DFT results

Formula, Space group, System, observed, Functional, Remark, Result
tetragonal ordered Hf₀.₅Ti₁.₅Cu, "P4mm, No. 99", -, -, r2SCAN+SOC, -, density of states within about 0.2 eV of the Fermi level 0.488 states/eV per atom
monoclinic Rh₂Mn, "C2/m, No. 12", -, -, r2SCAN, not the ground state, density 10.41 g/cm³; mean distance to the nearest neighbour 2.654 Å; lattice constant a 8.380 Å; lattice constant b 3.850 Å; lattice constant c 5.352 Å; β of the conventional cell 105.6 °
KLaSn2O6, Imm2, -, -, LDA, without LO-TO splitting, highest zone-center phonon 731 cm⁻¹
hexagonal GaSc₃N, "P6₃/mmc, No. 194", -, -, LDA, -, density of states within about 0.2 eV of the Fermi level 0.875 states/eV per atom
rhombohedral ZrTe₂, "R3̄m, No. 166", under 4.5 GPa, -, HSEsol, -, computed band gap 0.00 eV
LiH3O2, C2/m, -, "formation enthalpy -188.77 kcal/mol (single crystal, 298 K)", LDA, doubtful: it includes the strain energy of another functional's geometry, formation energy -1.54 eV per atom
ZrHfPt, P4/nmm, on the lattice of ZrTiPt, -, PBEsol, -, lowest optical phonon at the zone centre (negative if imaginary) 86.85 cm⁻¹
monoclinic NbNaOCl₄, "C2, No. 5", -, -, HSE06+D3(BJ), -, volume 22.2 Å³ per atom